Calculated properties

r2SCAN and PBEsol+U predicts that Mn5MgSe6 [C2/m] has an ε_inf of 8.76, an ionic dielectric constant ε_ion of 15.8, a refraction index of 2.96, a birefringence δ of 0.015, a sub-bandgap reflectance of 0.245 and an αe of 41.5 Å³ per formula unit. r2SCAN predicts that HgZnS2 [P-4m2] has an ε_inf of 7.10, an ionic dielectric constant ε_ion of 8.43, a refraction index of 2.66, a birefringence δ of 0.005, a sub-bandgap reflectance of 0.206 and an αe of 14.4 Å³ per formula unit.